Compound  Case  Method  Remark  Ga 2p3/2 core-electron binding energy (CEBE) from the adsorbate-free substrate's vacuum level on a scale anchored to one measured line [eV]
amorphous InGaZnO4 with 6.9 OH per nm²  surface Ga atom (bonded to 4 O, and to S of the adsorbate; 2.4 Å below the adsorbate-free surface's top heavy atom) beside intact adsorbed EtSH, coverage 0.86 per nm²  HSE06 ΔSCF on r2SCAN+rVV10 geometries  its lab check passed, but had no case like this; one small patch, and a learned potential made the glass; the surface is metastable, as it has a lower form; its calibration, in a metal, may not carry over  1122.35